Calculated properties

| Compound | Symmetry | Case | Method | Remark | Defect formation enthalpy with the Fermi energy at midgap [eV] | Equilibrium charge state for a mid-gap Fermi level [e] |
|---|---|---|---|---|---|---|
| ordered In0.75Al0.25As | P-43m, #215 | Zr substitutional on Al (ZrAl), an ordered alloy, with the pure elements as reservoirs | rev-vdW-DF2 with HSE06 band edges | not checked against measurements | 0.31 | 1 |
| tetragonal perovskite BaTiO3 | - | Al interstitial defect (Al_i), with the pure elements as reservoirs | rev-vdW-DF2 with HSE06 band edges | the perfect host is probably unstable at 0 K; a lower state may be missing; not checked against measurements | -1.63 | 3 |